Simulation summary

Compound & Space group & System & Functional & Result \\
\hline
zinc dichloride (ZnCl$_2$) & - & atomically thin sheet & WC & effective mass of electrons 0.63 m_e \\
GeC & P3m1 & -3% biaxial strain in the (0001) plane & PBEsol & mean atomic volume 11.3 Å3/atom \\